Calculated properties

According to harmonic transition-state theory on r2SCAN+rVV10//rev-vdW-DF2, BH3* → BH2* + H* on Ru(0001) precovered with 23.6 B/nm² (slab cell with a surface area of 1.02 nm²) (remark: the same calculation in rev-vdW-DF2 missed its lab check on clean surfaces' barriers; the surface itself rearranges; the layer rearranges into a lower form than its reference; the layer has a lower arrangement that the search missed; the saddle has no imaginary mode on a rigid slab; counts from the reactant's rearranged layer; the top may be too high, as its layer is in a higher form than the reactant's; the search may have missed a lower arrangement of the layer) has a log10(kf/s⁻¹) at 200 °C of 8.0, a log10(kf/s⁻¹) at 300 °C of 8.8 and a log10(kf/s⁻¹) at 400 °C of 9.4. According to harmonic transition-state theory on rev-vdW-DF2, the reaction Rh(acac)(cod)* → Rh(cod)* + acac* on Rh(111) precovered with 4.5 C2H5 per nm² (1.57 nm² cell, acac: acetylacetonate, cod: 1,5-cyclooctadiene) (remark: this method missed its lab check on clean surfaces' barriers; the barrier may be too high, as the path starts above the reactants' lowest state; may be too fast, as any rise to the separated fragments isn't counted) has a log10(kf/s⁻¹) at 200 °C of -4.2, a log10(kf/s⁻¹) at 300 °C of -1.7, a log10(kf/s⁻¹) at 400 °C of 0.1 and a log10 of the reactive sticking probability at 300 °C, assuming no blocking by the layer of -13.5. At the harmonic transition-state theory on optB88-vdW//rev-vdW-DF2 level, the dissociation of adsorbed Ir(CH2CHCH2)3 to adsorbed Ir(CH2CHCH2)2 and CH2CHCH2 on the Ir(111) surface with CH3C preadsorbed at a coverage of 3.7 nm⁻² (slab cell with a surface area of 1.61 nm²) (remark: the same calculation in rev-vdW-DF2 missed its lab check on clean surfaces' barriers) shows a log10(kf/s⁻¹) at 200 °C of 1.3, a log10(kf/s⁻¹) at 300 °C of 3.4, a log10(kf/s⁻¹) at 400 °C of 4.8, a lg(k_rev/s⁻¹) at 300 °C, site-normalised, unit coverages of -18.9 and a log10 of the reactive sticking probability at 300 °C, assuming no blocking by the layer of -6.8. According to harmonic transition-state theory on r2SCAN+rVV10//rev-vdW-DF2, dissociation of adsorbed SiH2I2 into SiHI2* and H* on Ni-terminated δ-Ni2Si(100) (lattice parameters b < a < c) bearing 5.7 I atoms per nm² (slab cell with a surface area of 1.05 nm²) (remark: the same calculation in rev-vdW-DF2 missed its lab check on clean surfaces' barriers; an adsorbed state may be short-lived) has a log10(kf/s⁻¹) at 200 °C of 11.1, a log10(kf/s⁻¹) at 300 °C of 11.4 and a log10(kf/s⁻¹) at 400 °C of 11.7. According to harmonic transition-state theory on rev-vdW-DF2, the reaction Al(CH3CH(CH2)CH3)2* + CuCl* → Al(CH3CH(CH2)CH3)2Cl* + Cu* on Al/Cu-terminated θ-CuAl2(101) (remark: this method missed its lab check on barriers; the saddle is only one stage's, and another may be higher; DFT didn't follow the whole path) has a base-10 logarithm of the per-site forward rate constant in s⁻¹ at 200 °C and unit coverages of 11.4, a base-10 logarithm of the per-site forward rate constant in s⁻¹ at 300 °C and unit coverages of 11.4, a base-10 logarithm of the per-site forward rate constant in s⁻¹ at 400 °C and unit coverages of 11.5 and a lg(k_rev/s⁻¹) at 300 °C, site-normalised, unit coverages of 10.3. At the harmonic transition-state theory on rev-vdW-DF2 level, Al(N(CH3)2)3Cl(ad) → Al(N(CH3)2)3(ad) + Cl(ad) on Ni2Al3(10-11) (Al-terminated) (remark: this method missed its lab check on barriers) shows a log10(kf/s⁻¹) at 200 °C of 5.4, a log10(kf/s⁻¹) at 300 °C of 6.9, a log10(kf/s⁻¹) at 400 °C of 8.0 and a lg(k_rev/s⁻¹) at 300 °C, site-normalised, unit coverages of 0.9. According to harmonic transition-state theory on optB88-vdW//rev-vdW-DF2, the bond scission of adsorbed CH2CCH that gives CH2* and CHC* on the Al-terminated (100) surface of NiAl (remark: the same calculation in rev-vdW-DF2 missed its lab check on barriers) has a log10(kf/s⁻¹) at 200 °C of -5.8, a log10(kf/s⁻¹) at 300 °C of -2.5, a log10(kf/s⁻¹) at 400 °C of -0.1 and a lg(k_rev/s⁻¹) at 300 °C, site-normalised, unit coverages of -1.6. According to harmonic transition-state theory on r2SCAN+rVV10//rev-vdW-DF2, the reaction MoCp(CO)2(NO)* → Mo(cyclo[CCHCHCHCH])(CO)2(NO)* + H* on Mo(110) precovered with 6.8 O per nm² (slab cell with a surface area of 1.75 nm²) (remark: the same calculation in rev-vdW-DF2 missed its lab check on clean surfaces' barriers; an adsorbed state may be short-lived; the barrier may be too high, as the path starts above the reactants' lowest state; may be too fast, as any rise to the separated fragments isn't counted) has a log10(kf/s⁻¹) at 200 °C of -5.5, a log10(kf/s⁻¹) at 300 °C of -2.1 and a log10(kf/s⁻¹) at 400 °C of 0.2. According to harmonic transition-state theory on RPBE//rev-vdW-DF2, the reaction Pt(PF3)* → Pt* + PF3* on Si-terminated PtSi(011) (axes b < a < c) precovered with 10.1 Si per nm² (1.58 nm² cell) (remark: the saddle has no imaginary mode on a rigid slab) has a log10(kf/s⁻¹) at 200 °C of -0.1, a log10(kf/s⁻¹) at 300 °C of 2.3 and a log10(kf/s⁻¹) at 400 °C of 4.0. According to harmonic transition-state theory on r2SCAN+rVV10//rev-vdW-DF2, the loss of one I atom from adsorbed SiF2I2 to the Co/Si-terminated CoSi2(110) surface, leaving SiF2I* and I* (remark: the same calculation in rev-vdW-DF2 missed its lab check on barriers) has a log10(kf/s⁻¹) at 200 °C of 10.3, a log10(kf/s⁻¹) at 300 °C of 10.7, a log10(kf/s⁻¹) at 400 °C of 10.9, a lg(k_rev/s⁻¹) at 300 °C, site-normalised, unit coverages of -4.9 and a base-10 logarithm of the reactive sticking coefficient at 300 °C of 0.0. At the harmonic transition-state theory on optB88-vdW//rev-vdW-DF2 level, the reaction SiH3N(CH3)2* → SiH2N(CH3)2* + H* on Si-terminated MnP-type RhSi(011) (axes b < a < c) precovered with 3.8 CH2CHCH2 per nm² (1.58 nm² cell) (remark: the same calculation in rev-vdW-DF2 missed its lab check on clean surfaces' barriers; the layer rearranges into a higher form than its reference, and a lower one may exist; an adsorbed state may be short-lived; it may split as it lands; the layer has a lower arrangement that the search missed; may be too fast, as any rise to the separated fragments isn't counted) shows a log10(kf/s⁻¹) at 200 °C of 12.9, a log10(kf/s⁻¹) at 300 °C of 12.9 and a log10(kf/s⁻¹) at 400 °C of 13.0. According to harmonic transition-state theory on RPBE//rev-vdW-DF2, Me-amd release from adsorbed SiCl3N(C(CH3)(NCH3))(CH3) to give adsorbed Me-amd and adsorbed SiCl3 on Ni/Si-terminated NiSi(010) (axes b < a < c) (Me-amd: N,N'-dimethylacetamidinate) (remark: a lower, chelated state may have been missed; may include a sideways shift of the top layer, which this method favours; the saddle is mainly another motion than the bond's breaking) has a log10(kf/s⁻¹) at 200 °C of -2.3, a log10(kf/s⁻¹) at 300 °C of 0.4 and a log10(kf/s⁻¹) at 400 °C of 2.2. According to harmonic transition-state theory on rev-vdW-DF2, the reaction SiH2I2* → SiHI2* + H* on Co/Si-terminated CoSi(100) precovered with 5.1 I per nm² (1.17 nm² cell) (remark: this method missed its lab check on clean surfaces' barriers; it may split as it lands; the layer rearranges into a higher form than its reference, and a lower one may exist; the search may have missed a lower arrangement of the layer) has a log10(kf/s⁻¹) at 200 °C of 10.0, a log10(kf/s⁻¹) at 300 °C of 10.5 and a log10(kf/s⁻¹) at 400 °C of 10.8. At the harmonic transition-state theory on rev-vdW-DF2 level, bond scission in Mo(HCl)(NH)* to give Mo(NH)* and HCl* on a β-Mo2N(001) slab terminated by Mo and N atoms (remark: this method missed its lab check on barriers) shows a log10(kf/s⁻¹) at 200 °C of 8.9, a log10(kf/s⁻¹) at 300 °C of 9.5 and a log10(kf/s⁻¹) at 400 °C of 10.0. At the harmonic transition-state theory on RPBE//rev-vdW-DF2 level, the surface reaction SiHCl3_ad → SiCl3_ad + H_ad on Si-terminated Mo3Si(110) in the presence of 11.8 coadsorbed N per nm² (slab cell with a surface area of 1.35 nm²) (remark: the surface itself rearranges; the layer rearranges into a lower form than its reference; the layer has a lower arrangement that the search missed; counts from the reactant's rearranged layer; may include a further rebuilding of the surface; the reactant is unbound in this method, so this means little) shows a log10(kf/s⁻¹) at 200 °C of 6.7, a log10(kf/s⁻¹) at 300 °C of 7.6 and a log10(kf/s⁻¹) at 400 °C of 8.3. According to harmonic transition-state theory on RPBE//rev-vdW-DF2, the reaction acac* → CH3C(O)CHC(CH2)O* + H* on Al/Cu-terminated η2-CuAl(001) (axes b < c < a) (acac: acetylacetonate) has a log10(kf/s⁻¹) at 200 °C of 0.9, a log10(kf/s⁻¹) at 300 °C of 2.7, a log10(kf/s⁻¹) at 400 °C of 4.0 and a lg(k_rev/s⁻¹) at 300 °C, site-normalised, unit coverages of 1.2. At the harmonic transition-state theory on optB88-vdW//rev-vdW-DF2 level, decomposition of Al(CH3)I* to AlI* + CH3* on D0₂₃-structured (I4/mmm) ZrAl3(110) with Al termination (remark: the same calculation in rev-vdW-DF2 missed its lab check on barriers) shows a log10(kf/s⁻¹) at 200 °C of 7.9, a log10(kf/s⁻¹) at 300 °C of 8.7, a log10(kf/s⁻¹) at 400 °C of 9.2 and a lg(k_rev/s⁻¹) at 300 °C, site-normalised, unit coverages of 11.7. At the harmonic transition-state theory on RPBE//rev-vdW-DF2 level, HN(CH3)2* dissociation to N(CH3)2* and H* on Mo/Si-terminated t-MoSi2(110) shows a log10(kf/s⁻¹) at 200 °C of 0.6, a log10(kf/s⁻¹) at 300 °C of 2.9, a log10(kf/s⁻¹) at 400 °C of 4.5, a lg(k_rev/s⁻¹) at 300 °C, site-normalised, unit coverages of 3.5 and a base-10 logarithm of the reactive sticking coefficient at 300 °C of -10.6. At the harmonic transition-state theory on r2SCAN+rVV10//rev-vdW-DF2 level, the loss of one H atom from adsorbed C2H5 to the Hf/N-terminated HfN(100) surface, leaving CH3CH* and H* (remark: the same calculation in rev-vdW-DF2 missed its lab check on barriers) shows a log10(kf/s⁻¹) at 200 °C of -1.5, a log10(kf/s⁻¹) at 300 °C of 1.0, a log10(kf/s⁻¹) at 400 °C of 2.8 and a lg(k_rev/s⁻¹) at 300 °C, site-normalised, unit coverages of 5.6. According to harmonic transition-state theory on r2SCAN+rVV10//rev-vdW-DF2, the Ru(CH3)Cl3* fragmentation step giving RuCl3* + CH3* on a RuAl(110) slab with an Al/Ru mixed termination (remark: the same calculation in rev-vdW-DF2 missed its lab check on barriers; the slab's lower magnetic state isn't used) has a log10(kf/s⁻¹) at 200 °C of 5.8, a log10(kf/s⁻¹) at 300 °C of 7.1, a log10(kf/s⁻¹) at 400 °C of 8.0 and a lg(k_rev/s⁻¹) at 300 °C, site-normalised, unit coverages of 9.9. At the harmonic transition-state theory on RPBE//rev-vdW-DF2 level, the surface reaction CH2CHCHC_ads → CHCHCHC_ads + H_ads on single-crystal Co(0001) shows a log10(kf/s⁻¹) at 200 °C of 7.8, a log10(kf/s⁻¹) at 300 °C of 8.7, a log10(kf/s⁻¹) at 400 °C of 9.3 and a lg(k_rev/s⁻¹) at 300 °C, site-normalised, unit coverages of 7.6. At the harmonic transition-state theory on r2SCAN+rVV10//rev-vdW-DF2 level, the reaction TaCp(CO)4* → Ta(cyclo[CCHCHCHCH])(CO)4* + H* on N-terminated ε-TaN(10-11) (remark: the same calculation in rev-vdW-DF2 missed its lab check on barriers; a lower path, on which other bonds change too, may exist) shows a log10(kf/s⁻¹) at 200 °C of 6.3, a log10(kf/s⁻¹) at 300 °C of 7.6, a log10(kf/s⁻¹) at 400 °C of 8.5 and a base-10 logarithm of the reactive sticking coefficient at 300 °C of 0.0. At the harmonic transition-state theory on rev-vdW-DF2 level, the reaction Ni(CH2CHCH2)2* → Ni(CH2CHCH2)* + CH2CHCH2* on Si-terminated NiSi2(111) precovered with 5.2 CH3 per nm² (1.15 nm² cell) (remark: this method missed its lab check on clean surfaces' barriers; the barrier may be too high, as the path starts above the reactants' lowest state; the saddle has no imaginary mode on a rigid slab; may be too fast, as any rise to the separated fragments isn't counted) shows a log10(kf/s⁻¹) at 200 °C of 8.8, a log10(kf/s⁻¹) at 300 °C of 9.6, a log10(kf/s⁻¹) at 400 °C of 10.1 and a log10 of the reactive sticking probability at 300 °C, assuming no blocking by the layer of 0.0. At the harmonic transition-state theory on r2SCAN+rVV10//rev-vdW-DF2 level, the reaction TiI* → Ti* + I* on Al-terminated γ-TiAl(110) precovered with 17.5 Al per nm² (slab cell with a surface area of 1.37 nm²) (remark: the same calculation in rev-vdW-DF2 missed its lab check on clean surfaces' barriers; the slab's lower magnetic state isn't used) shows a log10(kf/s⁻¹) at 200 °C of 0.6, a log10(kf/s⁻¹) at 300 °C of 2.6, a log10(kf/s⁻¹) at 400 °C of 4.1 and a lg(k_rev/s⁻¹) at 300 °C, site-normalised, unit coverages of 8.4.